{"compound": "dimerized (100) surface of Si0.5Ge0.5 with (2×1) periodicity and one chlorine atom adsorbed on each dimer atom", "system": "surface Si atom (bonded to 3 Ge, and to O of the adsorbate; 3.2 Å below the adsorbate-free surface's top heavy atom) beside reacted O2 (split into 2 × O (on Si)), coverage 0.82 per nm²", "method": "r2SCAN on r2SCAN+rVV10 geometries", "remark": "one random arrangement of the alloy; other products may be lower", "ground-state QTAIM charge of Si [e]": 1.17, "Q_Bader of Si (final state, incl. core-hole charge) [e]": 0.42}